Simulation summary

rhombohedral LaAlO3 (R-3c), Ca on La's site next to interstitial H, in its lowest form at each charge
functional: DD-r²SCAN
remark: rough, as the host's stress is far from linear; the pair may not be bound; not checked against measurements
linear pressure coefficient of ε(0/-2) − E_VBM: 12 meV/GPa
pressure coefficient of EC − ε(0/-2): -21 meV/GPa